Calculated properties

Task: estimate the r2SCAN, against HSE06's band edges result for a V_O center in SrTa6O16 (Amm2, No. 38).
Answer: defect's deepest level, from the nearer band edge 0.67 eV

Q: What does a hydrogen-like model (on r2SCAN+rVV10's band mass) give for Zn on Ga's site in Ga3AlSb4 (P-43m) (remark: a hydrogen-like estimate)?
A: The defect's deepest level, from the nearer band edge is 0.02 eV and the Zn's acceptor level above the valence-band top is 0.02 eV.

Task: estimate the r2SCAN+rVV10, against HSE06's band edges result for a H_i center in orthorhombic palladium disulfide.
Answer: defect's deepest level, from the nearer band edge 0.39 eV, defect's donor level, below the conduction-band bottom 0.47 eV, defect's acceptor level, above the valence-band top 0.39 eV and formation energy of interstitial H⁺ at the valence-band top 1.07 eV

Q: What does a hydrogen-like model (on r2SCAN+rVV10's band mass) give for a C_N center in WSi2N4 (R3m, No. 160) (remark: a hydrogen-like estimate)?
A: The defect's deepest level, from the nearer band edge is 0.17 eV and the dopant acceptor level above the valence-band top is 0.17 eV.

Task: estimate the r2SCAN+rVV10, against HSE06's band edges result for a H_i center in In2GeTe6 (C2/c, No. 15).
Answer: defect's deepest level, from the nearer band edge 0.48 eV, defect's donor level, below the conduction-band bottom 0.77 eV, defect's acceptor level, above the valence-band top 0.48 eV and formation energy of interstitial H⁺ at the valence-band top 0.51 eV

Task: estimate the r2SCAN, against HSE06's band edges result for a V_Sr center in Sr2HfZrO6 (P2_1/c, No. 14).
Answer: defect's deepest level, from the nearer band edge 1.06 eV

Task: estimate the r2SCAN, against HSE06's band edges result for an Al_Si center in silicon triboride (Imma, No. 74).
Answer: defect's deepest level, from the nearer band edge 1.02 eV, defect's acceptor level, above the valence-band top 1.16 eV, defect's classical barrier to capture 1.24 eV and peak energy of the acceptor's emission 0.97 eV

Task: estimate the r2SCAN, against HSE06's band edges result for a F_i center in orthorhombic magnesium germanium nitride.
Answer: defect's deepest level, from the nearer band edge 1.41 eV and defect's acceptor level, above the valence-band top 1.41 eV